Computed values

With DFT-PBEsol, we obtain for Ni3ZnO7 (R-3) (+2% biaxial strain in the (0001) plane, other dimensions held) an energy relative to the unstrained cell of 9.368 meV/atom and a mean in-plane stress, positive in tension of 7.644 GPa.